DFT (PBEsol) run on PNbS4 (I-4), under biaxial strain of +2% in the (001) plane finished: cell volume per atom = 25.1 Å³ per atom
r2SCAN meta-GGA run on TaN (P63/mmc) finished: bulk modulus = 349 GPa [observed: TaN (phase not stated): bulk modulus = 288 GPa]
GFN1-xTB (tight binding) run on In4P2AsSb (P-4m2) (remark: without LO-TO splitting) finished: ω_max(Γ) = 333 1/cm
SevenNet-l3i5 (machine-learned potential) run on CuInSn (P3m1) (remark: without LO-TO splitting) finished: ω_max(Γ) = 162 1/cm